Simulation summary

crystal & space group & system & method & remark & result \\
\hline
GaAl2B2As5 & R3m & (11-20) surface, 7.5 Å film & HSE06 & - & theoretical smallest direct gap 1.732 eV \\
Ni3Ti-type TiPd₃ & - & Hf_{Ti} defect (site 1 of 2), site fraction 1/12 & rMS-RPBEl & doubtful: it includes the strain energy of another functional's geometry & substitution energy -0.7 eV \\
ZrCu₄Al & F-43m, #216 & - & SCAN+rVV10 & - & density of states within about 0.4 eV of the Fermi level 0.518 states/eV per atom \\
MgScZr₂ & Pmm2, #25 & (110)-oriented surface, 10.3 Å thick & r²SCAN & - & density of states within about 0.2 eV of the Fermi level 1.261 states/eV per atom \\
Pd₉AgZn₂ & P4/mmm, #123 & v_{Zn}[0] defect, supercell size: 48 atoms, reference: pure elements & vdW-DF2 & doubtful: it includes the strain energy of another functional's geometry & defect formation energy 1.2 eV \\
ZrTa₂MoS₈ & Pmm2, #25 & Mo_{Ta}[0] defect (site 1 of 2), supercell size: 24 atoms, reference: pure elements & PBEsol & doubtful: it includes the strain energy of another functional's geometry & defect formation energy 1.0 eV \\
scheelite calcium tungsten oxide & - & Bi_{Ca} defect, site fraction 1/8 & r2SCAN0 & - & theoretical widest gap near the Fermi level 4.492 eV; theoretical gap between filled and empty levels 0.000 eV; net spin moment of the cell 1 μB; largest spin moment on one atom 0.202 μB \\
Ni₃O₈ & R-3, #148 & N_{O} defect (4-fold site), site fraction 1/24 & r²SCAN & not the ground state & lattice constant a 6.583 Å; lattice constant c 7.955 Å; mean distance from the doped site to its nearest neighbour 1.358 Å; change in volume per atom -0.798 % \\